First-principles data

Crystal; System; Functional; Remark; Energy relative to the adsorbed state O* [eV]
interstitial O in the subsurface region of the Si-terminated h-MoSi2(10-11) surface; weakest-bound of 7 O_ads per cell (9.8 nm⁻²) taken to its lowest-energy O_sub site ≤ 2.15 Å deep, the rest remaining O_ads; rev-vdW-DF2; "this method missed its lab check on pure metals; the layer reconstructs the surface, and other reconstructions may be lower; a whole plane shifted sideways, so it may depend on the slab's size; metastable, as a structure with a displaced host atom lies lower"; 1.18
interstitial oxygen just below the Si/Ti-terminated (0001) surface of Ti5Si3; 5 O adatoms per cell (10.4 nm⁻²), the most weakly bound one moved to its preferred site between 2.15 and 4.3 Å deep while the rest remain adsorbed; rev-vdW-DF2; "this method missed its lab check on pure metals; reference state: metastable, as a structure with one of the layer's atoms under the surface lies lower"; -2.30
interstitial oxygen just below the palladium (111) surface; weakest-bound of 9 O_ads per cell (15.1 nm⁻²) taken to its lowest-energy O_sub site ≤ 2.15 Å deep, the rest remaining O_ads; RPBE on rescaled rev-vdW-DF2 geometries; "the same calculation in rev-vdW-DF2 missed its lab check on pure metals; a host atom moved far off its site; metastable, as a structure with a displaced host atom lies over 1 eV lower; reference state: metastable, as a structure with a displaced host atom lies over 1 eV lower"; -0.89
O at a subsurface interstitial site of Al-terminated NiAl(100); weakest-bound of 3 O_ads per cell (4.5 nm⁻²) taken to its lowest-energy O_sub site ≤ 2.15 Å deep, the rest remaining O_ads; rev-vdW-DF2; "this method missed its lab check on pure metals; the layer reconstructs the surface, and other reconstructions may be lower; a host atom moved far off its site"; 1.93
subsurface interstitial O under the Al/Co-terminated CoAl(110) surface; the most weakly bound atom of an adsorbed layer of 4.4 O atoms/nm² (3 per cell), with the others left on the surface, most stable site 2.15 to 4.3 Å deep; BEEF-vdW on rescaled rev-vdW-DF2 geometries; "the same calculation in rev-vdW-DF2 missed its lab check on pure metals; magnetic, but relaxed without spin"; 3.19
O absorbed interstitially below the TiN(100) surface; 7 O adatoms per cell (9.8 nm⁻²), the most weakly bound one moved to its preferred site between 2.15 and 4.3 Å deep while the rest remain adsorbed; r²SCAN+rVV10 on rescaled rev-vdW-DF2 geometries; "the same calculation in rev-vdW-DF2 missed its lab check on pure metals; metastable, as a structure with a displaced host atom lies over 1 eV lower; reference state: metastable, as a structure with a displaced host atom lies over 1 eV lower"; 3.29
subsurface O interstitial at the Rh(211) stepped surface; weakest-bound of 4 O_ads per cell (5.6 nm⁻²) taken to its lowest-energy O_sub site ≤ 2.15 Å deep, the rest remaining O_ads; RPBE on rescaled rev-vdW-DF2 geometries; the same calculation in rev-vdW-DF2 missed its lab check on pure metals; 1.97